Calculated properties

[r2SCAN] Ni (Fm-3m): electronic DOS in a window of about ±0.4 eV centered on the Fermi energy = 1.215 states/eV per atom, spin polarization P close to the Fermi level = -77.79 %, modulus of rigidity (Hill average) = 106.2 GPa, Hill-averaged Young's modulus = 274.1 GPa, c11 = 309.7 GPa, c12 = 172.3 GPa [experiment: shear modulus 80 GPa, Young's modulus 206 GPa (293 K), C11 261 GPa, C12 151 GPa]
[r2SCAN+rVV10+SOC] BaAg2SiSe2Te2 (C2): computed energy gap = 0.77 eV
[HSE06] Ti5MnIr6 (P2/m, No. 10), vanadium at the Ti position (next to 8 Ir and 4 Ti), 1 in 10 (remark: not the ground state; doubtful: it includes the strain energy of another functional's geometry): energy of substitution = 0.20 eV
[PBEsol] Ag2SbAlS4 (P1, No. 1), neutral S vacancy (site 4 of 4), 32-atom cell, from the pure elements: E_f = 1.46 eV
[PET-OMAD-S (machine-learned potential)] LaY4Se5 (R-3m) (remark: without LO-TO splitting): top zone-centre optical mode = 205 cm⁻¹
[r2SCAN] TiVAl2 (P4/mmm), neutral V vacancy, 36-atom cell: average outward displacement of the defect's nearest neighbors = 0.015 Å, maximum host-atom displacement = 0.085 Å
[PBEsol] (110)-oriented CaY2Au2CuIn3 surface (Amm2, No. 38), 5.4 Å film: surface energy γ = 1.21 J m⁻²
[PBEsol] (010)-oriented TiSiGe surface (Fdd2, No. 43), 6.5 Å film: electron work function = 4.02 eV